First-principles data

| crystal | symmetry | method | remark | formation enthalpy [eV atom⁻¹] | observed |
|---|---|---|---|---|---|
| Al3GaP2As2 | P3m1 | DFT (PBEsol) | - | -0.46 | - |
| HAlS2 | Pnma | DFT (PBE) | doubtful: it relaxed to a cell whose proportions differ from the given one's by over 8% | -0.78 | - |
| Y2Zr2O7 | Fd-3m | SevenNet-0 (machine-learned potential) | - | -3.44 | Y2Zr2O7 (Fm-3m): formation enthalpy = -985.18 kcal/mol (298 K) |
| LiHgC12 | P6/mmm | r2SCAN meta-GGA | doubtful: it relaxed to a cell whose proportions differ from the given one's by over 8% | -0.09 | - |
| Nb3Ta3Si2 | R32 | DFT (PBEsol) | - | -0.36 | - |
| ScGaN2 | P4/mmm | rev-vdW-DF2 | - | -1.10 | - |
| MoTa | P4/nmm | DFT (PBEsol) | doubtful: it includes the strain energy of another functional's geometry | -0.12 | - |
| rock-salt NbN | - | PET-OMat-S (machine-learned potential) | - | -0.90 | NbN (phase not stated): formation enthalpy = -56.2 kcal/mol (298 K) |
| Zn4CdS4Te | R3m | MACE-MPA-0 (machine-learned potential) | - | -0.67 | - |
| GaBi | P4/mmm | DFT (PBEsol) | - | 0.07 | - |
| GaInMn6N2 | P4/mmm | DFT (PBEsol) | - | -0.35 | - |
| MgGeO3 ilmenite | - | optB88-vdW | - | -2.33 | MgGeO3 (phase not stated): formation enthalpy = -1208.3 kJ/mol (298 K) |
| Sc4Sb2O | I4/mmm | MACE-MPA-0 (machine-learned potential) | - | -1.46 | - |
| InScYN3 | P3m1 | DFT-LDA | - | -1.44 | - |
| A15 Ti3Ir | Pm-3n | PET-OMat-S (machine-learned potential) | - | -0.61 | - |
| Ga4Sb3P | P-43m | r2SCAN+D3(BJ) | - | -0.23 | - |
| Ga4AsPN2 | P-42m | PET-OMAD-S (machine-learned potential) | - | -0.23 | - |
| SnSi2CO8 | C2 | r2SCAN meta-GGA | - | -2.08 | - |
| GeBi2SeTe3 | Imm2 | DFT-LDA | - | -0.05 | - |
| layered perovskite Ti3La2K2O10 | - | DFT (PBE) | - | -3.05 | - |
| GeZr3O8 | Pmmm | MACE-MPA-0 (machine-learned potential) | - | -2.87 | - |
| B6N5P | Cm | r2SCAN meta-GGA | - | -0.80 | - |
| Y2Mg3Sb4 | P-43m | DFT (PBE) | - | -0.52 | - |
| CoWSi | Pnma | MACE-MPA-0 (machine-learned potential) | - | -0.44 | - |
| NbMnSe4 | P-6m2 | DFT (PBE) | doubtful: it includes the strain energy of another functional's geometry | -0.62 | - |
| Nb2W2Se5Te3 | P3m1 | PET-MAD-S 1.6 (machine-learned potential) | doubtful: it includes the strain energy of another functional's geometry | -0.59 | - |
| Ru4GeSn | P-6m2 | MACE-MPA-0 (machine-learned potential) | - | 0.18 | - |
| LiAuCu | Imma | SevenNet-0 (machine-learned potential) | - | -0.26 | - |
| Y10Ge3Si3 | P-62m | DFT (PBE) | - | -0.79 | - |
| W3V2C2N3 | Pm | DFT-LDA | - | -0.84 | - |
| ZnCdMg2O4 | I4/mmm | PBE+D3 | doubtful: it includes the strain energy of another functional's geometry | -1.80 | - |
| high-temperature clinoenstatite (MgSiO3) | - | PBE+D3(BJ) | - | -2.90 | MgSiO3 (enstatite (orthorhombic), Pbca): formation enthalpy = -1546.8 kJ/mol, or -3.2063 eV/atom (298.15 K) |